Computed values

PBE predicts that the (100) face of Cd3Se2S [Imm2, no. 44] (8.6 Å thick layer) has a mean nearest-neighbour (NN) spacing of 2.561 angstrom, a slab thickness d between the centres of the outermost atoms of 6.987 angstrom and a separation of the closest pair of atoms of 2.499 angstrom.